First-principles data

Ag3InGa3 (P63/mmc) / r²SCAN / unscreened plasma frequency 6.55 eV / rms electron group velocity at EF 8.92 ×10⁵ m/s / ρ0λ product 11.0 ×10⁻¹⁶ Ω m² / lowest plasma frequency ωp 5.98 eV / plasma frequency along the direction where it is highest 7.56 eV / resistivity scaling figure of merit ρλ for the best axis 8.30 ×10⁻¹⁶ Ω m²
Hf4Mo2Ga3C3 (C2/c) / r²SCAN / unscreened plasma frequency 2.53 eV / rms electron group velocity at EF 3.73 ×10⁵ m/s / ρ0λ product 30.4 ×10⁻¹⁶ Ω m² / lowest plasma frequency ωp 1.82 eV / plasma frequency along the direction where it is highest 3.10 eV / resistivity scaling figure of merit ρλ for the best axis 21.2 ×10⁻¹⁶ Ω m²
Li2RhIn (F-43m) / r²SCAN / unscreened plasma frequency 6.25 eV / rms electron group velocity at EF 8.30 ×10⁵ m/s / ρ0λ product 10.6 ×10⁻¹⁶ Ω m²
YAgZn10 (Pmmm) / r²SCAN / unscreened plasma frequency 5.27 eV / rms electron group velocity at EF 7.78 ×10⁵ m/s / ρ0λ product 15.0 ×10⁻¹⁶ Ω m² / lowest plasma frequency ωp 4.46 eV / plasma frequency along the direction where it is highest 6.46 eV / resistivity scaling figure of merit ρλ for the best axis 11.2 ×10⁻¹⁶ Ω m²
NbNi3Ga2 (P4/mmm) / r²SCAN / unscreened plasma frequency 6.18 eV / rms electron group velocity at EF 5.29 ×10⁵ m/s / ρ0λ product 7.23 ×10⁻¹⁶ Ω m² / lowest plasma frequency ωp 4.90 eV / plasma frequency along the direction where it is highest 6.73 eV / resistivity scaling figure of merit ρλ for the best axis 6.12 ×10⁻¹⁶ Ω m²
Zr2NiGe (P21/m) / r²SCAN / unscreened plasma frequency 3.21 eV / rms electron group velocity at EF 3.03 ×10⁵ m/s / ρ0λ product 15.5 ×10⁻¹⁶ Ω m² / lowest plasma frequency ωp 2.61 eV / plasma frequency along the direction where it is highest 3.79 eV / resistivity scaling figure of merit ρλ for the best axis 11.8 ×10⁻¹⁶ Ω m²
Pt2Si3 (Pnma) / r²SCAN / unscreened plasma frequency 3.82 eV / rms electron group velocity at EF 6.83 ×10⁵ m/s / ρ0λ product 24.3 ×10⁻¹⁶ Ω m² / lowest plasma frequency ωp 1.69 eV / plasma frequency along the direction where it is highest 5.12 eV / resistivity scaling figure of merit ρλ for the best axis 13.6 ×10⁻¹⁶ Ω m²
Sr2PdInO6 (P21/c) / r²SCAN / unscreened plasma frequency 1.01 eV / rms electron group velocity at EF 0.92 ×10⁵ m/s / ρ0λ product 50.5 ×10⁻¹⁶ Ω m² / lowest plasma frequency ωp 0.89 eV / plasma frequency along the direction where it is highest 1.11 eV / resistivity scaling figure of merit ρλ for the best axis 43.9 ×10⁻¹⁶ Ω m²